* ZnScAl2 (space group F-43m, cubic): MS2 E_form -0.15 eV per atom
* SrCaY2Au4Zn4 (space group C2/m): SOGGA cell volume per atom 21.3 A^3/atom
* Bi2SrO6 (space group P-31m, trigonal), +3% biaxial strain in the (10-10) plane: DD-RSH-CAM+SOC calculated Eg^dir 4.277 eV
* half-Heusler yttrium platinum antimonide: DFT-LDA E_form -1.26 eV per atom